[r2SCAN+rVV10] t-ZrO2 (101) slab in vacuum (P42/nmc, 5 cation layers), 3.6 × 3.6 × 5.2 Å cell setting, +3% equibiaxial strain, adsorbate-free (remark: not checked against measurements; it may have no barrier to the lower form; only metastable): relative energy (vs. this slab's lowest-energy structure found) = 5 meV per cation